First-principles data

1. BaSiF6 (R-3m): DFT (r2SCAN) shear modulus 29 GPa, Young's modulus 75 GPa
2. Co₃B (Cmcm): DFT (r2SCAN) shear modulus 107 GPa, Young's modulus 279 GPa; vs measured: Co3B (amorphous): Young's modulus = 176.5 GPa (293 K)
3. TiMoFe₄ (F-43m): DFT (r2SCAN) shear modulus 97 GPa, Young's modulus 242 GPa
4. Ba8Sc2Cr4Hf5Ge2V2O20 (P4/mmm): DFT (r2SCAN) shear modulus 75 GPa, Young's modulus 187 GPa
5. SrGa₂BiAs (Pm): r2SCAN+rVV10 shear modulus 28 GPa, Young's modulus 70 GPa
6. Mg₃B₆C₈ (P2₁/c): DFT (r2SCAN) shear modulus 114 GPa, Young's modulus 274 GPa
7. NiAlBO₄ (Pnma): r2SCAN+U shear modulus 123 GPa, Young's modulus 308 GPa
8. NaAlO₂ (P4₁2₁2): r2SCAN+rVV10 shear modulus 42 GPa, Young's modulus 108 GPa
9. Cs₅KCd₂O₄(NO₃)₂ (P-1): DFT (r2SCAN) shear modulus 8 GPa, Young's modulus 23 GPa
10. Ti₆Nb₃Mn₁₂AlSn₂ (P-3m1): DFT (r2SCAN) shear modulus 69 GPa, Young's modulus 158 GPa
11. FeTiO₃F (P2₁): r2SCAN+U shear modulus 78 GPa, Young's modulus 203 GPa
12. V3Ni6ZnGa2 (P-3m1): DFT (r2SCAN) shear modulus 52 GPa, Young's modulus 142 GPa
13. Fe₄Pt₃O₁₂ (P6₃/mmc): r2SCAN+U shear modulus 71 GPa, Young's modulus 189 GPa
14. Ti3ZnC2 (P63/mmc): DFT (PBEsol) shear modulus 89.3 GPa, Young's modulus 225 GPa
15. Co₂B (P6₂22): DFT (r2SCAN) shear modulus 102 GPa, Young's modulus 273 GPa
16. KLi2AlSi4O10F2 (C2): r2SCAN+rVV10 shear modulus 36 GPa, Young's modulus 91 GPa
17. Na₃Cu₄O₈ (C2/m): DFT (r2SCAN) shear modulus 33 GPa, Young's modulus 84 GPa
18. ordered V₃In₀.₅Ga₀.₅ (Pm-3): DFT (r2SCAN) shear modulus 61 GPa, Young's modulus 157 GPa
19. InSe (C2/m): r2SCAN+rVV10 shear modulus 10 GPa, Young's modulus 24 GPa
20. CsNiO₂ (C2/c): DFT (r2SCAN) shear modulus 12 GPa, Young's modulus 32 GPa
21. Ni₃PdO₄ (Cmmm): DFT (r2SCAN) shear modulus 82 GPa, Young's modulus 217 GPa
22. Mn₂Ga (I4/mmm): DFT (PBEsol) shear modulus 102 GPa, Young's modulus 261 GPa
23. scheelite HfGeO₄: DFT (r2SCAN) shear modulus 104 GPa, Young's modulus 273 GPa
24. Mn2Sn3Si4 (I4/mmm): DFT (r2SCAN) shear modulus 45 GPa, Young's modulus 113 GPa